Computed values

Formula & Space group & Case & Theory & Remark & Result \\
\hline
amorphous mixed oxide of indium, gallium and zinc in the atomic proportions 10:1:1 & - & In atom (bonded to 6 O; 3.63 Å from the defect) at an O vacancy (charge 0; the missing O was bonded to 3 In; nearest metals In at 1.8 Å, In at 2.3 Å, In at 2.3 Å, In at 3.1 Å and In at 3.6 Å) & r2SCAN & not checked against measurements; a learned potential made the glass; it may ionize in a larger cell; with the core hole its sign may differ & initial-state In 1s core-level shift (CLS) from the mean In binding energy in the defect-free film -0.22 eV; initial-state indium 1s core-electron binding energy minus that of the same atom without the defect -0.24 eV \\
aqueous conversion of [Ru(NH2OH)(H2O)5]³⁺ (octahedral, doublet, ligand bound by 1 amine N, protonated at O on N) to [Ru(NH2OH)(H2O)5]³⁺ (octahedral, doublet, ligand bound by 1 O on N, protonated at amine N) & - & ligand, in any protonation state: hydroxylamine & LC-ωPBE-D3(BJ)/SMD//B3LYP-D4 with no outer waters & not checked against measurements & ΔG° at 25 °C 3.8 kJ/mol \\
gas-phase reaction Mo(EtCp)(CO)2(NO) → Mo(EtCp)(CO)(NO) + CO & - & - & CCSD(T)//PBE0-D3(BJ) & - & DH_298 (bond dissociation enthalpy) 202.8 kJ/mol \\
clean α-Al$_{2}$O$_{3}$(0001) & - & C atom (bonded to H and 2 C) of intact adsorbed thiophene, adsorbed at an areal density of 0.73/nm² & r2SCAN on r2SCAN+rVV10 geometries & - & initial-state Bader charge of C (no core hole) 0.05 e; C Bader charge (core-hole state, incl. hole charge) -1.21 e; number of electrons gained by the adsorbate on core-hole formation from Bader analysis, which overestimates the charge transfer 0.10 \\
AlN (aluminium nitride) & P6$_{3}$mc & wurtzite phase, tensile loading in the [2$\bar{1}$$\bar{1}$0] direction under 4 GPa constant confining pressure, remaining stresses relaxed, stress and strain measured from the hydrostatically compressed state & HSE06 on r2SCAN geometries & on a coarse k-mesh that may miss the band edges & E$_{g}$ at σ$_{max}$(r2SCAN) 4.62 eV \\
the reaction CF3C(O)2CHC(O)O* → CF3C(O)O* + CHC(O)O* on Cu(111) & - & - & r2SCAN+rVV10//rev-vdW-DF2 & the same calculation in rev-vdW-DF2 missed its lab check & activation energy from the adsorbed reactant 0.78 eV \\
OH⁻-induced rupture of the Si–Cl bond of SiCl(OH)$_{2}$-Cl in aqueous media & - & 3 extra explicit H2O, [etchant] = 1 M, direct route, no adduct & LC-ωPBE-D3(BJ)/SMD//B3LYP-D4 & this method missed its lab check & overall free-energy barrier ΔG‡ (25 °C, largest climb from the reactants or any earlier minimum) 51.0 kJ/mol; lg(k/s⁻¹) per bond from Eyring theory at 25 °C and c(etchant) = 1 mol/L 3.9 \\
reaction Ir(C2H4)2(acac)* → Ir(C2H4)(acac)* + C2H4* on Ir(211) precovered with 4.4 Al per nm² & - & 1.82 nm² cell, acac: acetylacetonate & optB88-vdW//rev-vdW-DF2 & the same calculation in rev-vdW-DF2 missed its lab check on clean surfaces' barriers; DFT didn't follow the whole path & apparent activation barrier, referenced to the gas-phase reactant -2.98 eV \\
4H-carborundum & - & substitutional In on the C site ($\mathrm{In_{C}}$), 4H polytype, C(h) site, q = -1, no phonon-carrier scattering, directionally averaged & r2SCAN + T-matrix and Boltzmann transport & this method missed its lab check on dopants that give free carriers; the defect's scattering is probably a little low; rough, as it's largely extrapolated to long waves & 300 K lattice thermal conductivity at a defect density of 1E21 cm-3 45.1 W m-1 K-1 \\
elementary step *TiCl$_{3}$ → *TiCl$_{2}$ + *Cl on the Si/Ti-terminated (131) facet of TiSi$_{2}$ (C54 structure, a < b < c) & - & - & harmonic transition-state theory on optB88-vdW//rev-vdW-DF2 & the same calculation in rev-vdW-DF2 missed its lab check on barriers & 200 °C forward rate constant, log10(k/s⁻¹) 4.2; 300 °C forward rate constant, log10(k/s⁻¹) 5.6; 400 °C forward rate constant, log10(k/s⁻¹) 6.6; log10 of the backward rate constant in site⁻¹ s⁻¹ at 300 °C and unit coverages 4.0 \\
gaseous SnBrI3 & - & name: bromotriiodotin & PBE0-D3(BJ)//ωB97X-D3(BJ) & not checked against measurements & vertical ionization energy 9.33 eV; adiabatic IE 9.14 eV; adiabatic electron affinity 2.82 eV \\
Co5/Mo(110) & - & most stable structure located, not reacted with the substrate & r2SCAN+rVV10 & this method missed its lab check; its magnetic state differs between methods & cluster binding energy per atom vs. separated adatoms on the surface (positive = bound) 0.30 eV; detachment energy of one atom to an isolated adatom 0.39 eV; cluster binding energy per atom with respect to atoms in vacuum (> 0 if bound) 4.53 eV; fragmentation energy into adsorbed clusters of 3 and 2 atoms 0.66 eV \\
bare β-Si3N4(0001) & - & reaction ZnEt2 → ZnEt* + Et* (dissociative adsorption), lateral cell size 1.50 nm² & r2SCAN+rVV10 & - & calculated initial band gap E$_{g}$ of the thin slab with its surface states 2.87 eV; calculated electronic gap of the thin slab model with its surface states after reaction and before any product desorbs 2.58 eV \\
rutile germanium(IV) oxide & - & substitutional Ti on the Ge site ($\mathrm{Ti_{Ge}}$), charge 0, atom: Ge with 6 O at 1.87 to 1.91 Å, 2.9 Å from the defect & PBEsol ΔSCF on r2SCAN geometries & such values missed their lab check & ΔBE(Ge 2p) vs. defect-free bulk -0.04 eV \\
CCHCO* → CHC* + CO* on Rh(211) & - & - & harmonic transition-state theory on rev-vdW-DF2 & this method missed its lab check on barriers & 200 °C forward rate constant, log10(k/s⁻¹) 9.3; 300 °C forward rate constant, log10(k/s⁻¹) 10.0; 400 °C forward rate constant, log10(k/s⁻¹) 10.5; log10 of the backward rate constant in site⁻¹ s⁻¹ at 300 °C and unit coverages -0.3 \\
amorphous In-Zn-O with In:Zn = 5:1 & - & H atom (of a hydroxyl; nearest O at 1.048 and 1.34 Å; its O has In at 2.17 Å (which has 6 O), In at 2.17 Å (5 O), In at 2.18 Å (5 O)) at interstitial H (charge -1; as a hydroxyl; nearest metals In at 2.7 Å, In at 2.8 Å, In at 2.8 Å, In at 2.8 Å and In at 2.9 Å) & LAK on r2SCAN geometries & such values missed their lab check, which had only other elements; a learned potential made the glass; metals trap two of the electrons, and in HSE06 such forms are almost never as stable as charge +1; includes a lasting rearrangement of the glass & ²H QCC (C_Q) 0.106 MHz; electric field gradient asymmetry parameter 0.01 \\
Si(110), with one H on each top Si atom & - & reaction BuSH → SBu* + H* (by S-H scission, opening one of the surface's Si-Si bonds; BuSH = butanethiol), 1.25 nm² cell, gas at 10 Pa & transition-state theory on r2SCAN+rVV10 & this method missed its lab check on sticking probabilities & log10 of the attempt frequency for reaction from the adsorbed state in s⁻¹ at 250 °C 11.6; common logarithm of the forward reaction rate coefficient (per second, from the adsorbed state) at 250 °C -4.6 \\
vacancy-compensated Mg-doped Pca2₁ HfO$_{2}$, Mg on 3.12% of cation sites and vacancies on 1.56% of O sites & - & biaxially strained (+3%) (111) film, single Hf$_{31}$MgO$_{63}$ SQS, coherent polarization reversal, O-crossing path through Pbcm (cation planes traversed) & r2SCAN+rVV10 & - & volume per cation site (TS) 33.74 Å3; calculated VBM–CBM gap (at the transition state) 4.08 eV \\
ScRe2O6 & P21/c & r2SCAN structure, axes b < c < a & r2SCAN & - & constant-mean-free-path ρλ (harmonic mean over the three principal axes) 27.1 ×10⁻¹⁶ Ω m² \\
amorphous Ga-Zn oxide (Ga:Zn = 1:5) & - & O atom (bonded to 1 Ga and 3 Zn at 1.91 to 2.12 Å), defect-free, quenched sample 2 & LAK on r2SCAN geometries & such values missed their lab check; a learned potential made the glass & ¹⁷O QCC (C_Q) 2.31 MHz \\
Ru (elemental ruthenium) & P6$_{3}$/mmc & ledge along [$\bar{1}$2$\bar{1}$0] on the (10$\bar{1}$0)-oriented surface, (20$\bar{2}$1) vicinal slab, no reconstruction, step height 1 layer, terrace width 8.5 Å, short first interlayer spacing on the terrace, second-lowest-energy step-edge termination (PBEsol), minimum coordination number 6 at Ru & PBEsol & - & step relaxation energy per period (unrelaxed minus relaxed) 281 meV; number of extra broken bonds per step period relative to the terraces (3.15 Å cutoff) 3; unit cell length along the step edge 2.69 Å; step height 2.33 Å \\
an antiparallel bilayer of SnS2 with its upper layer shifted 5/12 of the cell's long diagonal from AbC CbA stacking & - & under a vertical pressure of 2 GPa, sites lettered from the bottom, anions in capitals, AbC AcB is at 1/3 & r2SCAN+rVV10 & not checked against measurements & relative stacking energy (enthalpy) with AbC AcB set to zero 19.22 meV per unit cell; interlayer separation measured between the facing planes of atoms 2.852 Å; electrostatic potential offset between vacuum plateaus (top minus bottom) 15.9 mV \\
clean Si0.25Ge0.75(001)-2×1 & - & band of the bend of SiH bonded to two Ge and Si (2 modes per cell) at the reacting site after the step GeH4(g) → GeH3* + H* (at the two atoms of one dimer (bare Si and bare Si)), A$_{cell}$ = 2.5 nm² & PBEsol & not checked against measurements; the product may have lower forms; rough, from few k-points & absolute IR intensity A per cell (E ∥ surface, both directions summed) 750 km/mol \\
amorphous mixed oxide of indium, gallium and zinc in the atomic proportions 1:3:2 & - & Zn atom (neighbours O at 1.97, 1.97, 2.01 and 2.04 Å; nearest metal Zn at 3.02 Å; 2.65 Å from the defect) at an O vacancy (charge +2; the missing O was bonded to 1 In, 1 Ga and 1 Zn; nearest metals In at 2.2 Å, Ga at 2.5 Å, Zn at 2.7 Å, Zn at 3.0 Å and Ga at 3.8 Å) & LAK ΔSCF on r2SCAN geometries & not checked against measurements; a learned potential made the glass; includes a lasting rearrangement of the glass; without the cell's charged background, about 0.2 eV higher per unit of positive charge & Zn 2p core-level binding energy shift relative to the Zn average in the defect-free film -0.62 eV \\
RuTi & Pm$\bar{3}$m & substitutional Co on the Ti site ($\mathrm{Co_{Ti}}$) & r2SCAN & not checked against measurements & E$_{sol}$(Co), μ_Co = E$_{bulk}$(Co), μ_Ti = E$_{bulk}$(Ti) 2.07 eV \\
amorphous InGaZnO4 & - & O atom (bonded to 2 Ga and 2 Zn; to 2 Ga and 1 Zn without the defect; 3.24 Å from the defect) at an O vacancy (charge +2; the missing O was bonded to 1 Ga and 2 Zn; nearest metals Zn at 2.3 Å, Zn at 3.0 Å, Ga at 3.4 Å, Zn at 3.5 Å and Ga at 3.6 Å) & HSE06 on r2SCAN geometries & such values missed their lab check; a learned potential made the glass; includes a lasting rearrangement of the glass & ¹⁷O QCC (C_Q) 2.29 MHz \\
monoclinic HfO2 & P21/c & interstitial Au, charge +2, spin 1/2, about Ci symmetry, nucleus: Au with 4 O at 2.09 to 2.10 Å and 2 Hf at 2.61 Å, part of the defect and with the most spin & r2SCAN on HSE06 geometries & this charge is never the stable one & ∫(ρ↑ − ρ↓) dV over the atom's Voronoi cell 0.434 electrons \\
oxygen-deficient tetragonal HfO$_{2}$ (P42/nmc), 3.12% of O sites vacant with no charge compensation & - & Hf$_{32}$O$_{62}$ cell, energetically most favorable orientation of this phase when held to the polar phase's (111) plane at +2% equibiaxial strain & r2SCAN & the same calculation in r2SCAN+rVV10 missed its lab check; the tetragonal cell is distorted, and is tetragonal only on average & mean static dielectric constant at fixed strain 33.2; static relative permittivity perpendicular to the film plane, strain held fixed, 4-fold axis inclined about 55° to the normal 29.2; minimum principal static dielectric constant (clamped, constant strain) 17.2; intermediate principal value of the clamped static dielectric tensor 33.2; maximum principal static dielectric constant, strain-clamped 49.4 \\
rock-salt phase of Al$_{0.67}$Sc$_{0.33}$N containing 4.17 at.% Mg (cation basis) and 4.17 at.% O (anion basis) & - & fully relaxed Al$_{30}$Sc$_{16}$Mg$_{2}$N$_{46}$O$_{2}$ supercell, one special quasi-random structure & HSE06 on r2SCAN+rVV10 geometries & this method missed its lab check & calculated VBM–CBM gap (counting any defect levels) 2.63 eV \\
monoclinic zirconium(IV) oxide & - & substitutional Pb on the Zr site ($\mathrm{Pb_{Zr}}$), charge -2, atom: O with 2 Zr at 1.96 to 2.08 Å and 1 Pb at 2.29 Å, 2.3 Å from the defect & PBEsol ΔSCF on r2SCAN geometries & such values missed their lab check & O 1s XPS chemical shift vs. the equivalent site in the defect-free crystal -0.78 eV; O 1s XPS chemical shift vs. the mean of all oxygen sites in the defect-free crystal -1.00 eV \\
coherent epitaxial Ni film on W(110) & - & θ = 1 ML & r2SCAN+rVV10 & - & work function 4.33 eV; shortest distance between the first layer and substrate W atoms 2.42 Å; average Bader charge of the first-layer atoms -0.28 e; size of the outermost atomic layer's Hirshfeld spin moment, per atom 0.00 μ_B; surface-layer d-band centre with respect to the Fermi level -1.52 eV \\
one Nb atom on free-standing monolayer h-BN with an isolated B vacancy, rim-substituted by 3 O atoms & - & - & rev-vdW-DF2 on r2SCAN+rVV10 geometries & not checked against measurements; a trap on the path costs more to leave; assumes that the spin changes freely & out-of-plane migration barrier through the layer from the landing site 0.76 eV \\